First-principles data

| Crystal | Space group | Functional | Result |
|---|---|---|---|
| Tl2GaCrF6 | Pmmn | r2SCAN+U | thallium 6s occupation number per atom 1.8; occupied Tl 6s band center relative to the valence band maximum -3.52 eV; thallium 6p occupation number per atom 0.5; occupied Tl 6p band center relative to the valence band maximum -3.78 eV; gallium 4s occupation number per atom 1.6; occupied Ga 4s band center relative to the valence band maximum -1.80 eV |
| Pd2SbTe3 | P-3m1 | DFT-r2SCAN | mean Bader effective charge Q_B of Pd -0.25 e; mean Bader effective charge Q_B of Sb 0.38 e; mean Bader effective charge Q_B of Te 0.04 e |